Computed values

SrPuO₄ (R-3m), Ta_Pu, doped with 25% tantalum by HSEsol → total magnetic moment per cell 5 μ_B, largest on-site spin moment 2.076 μ_B
WPt₃ (P6₃/mmc) by GGA-PBEsol → V/N 15.1 Å³ per atom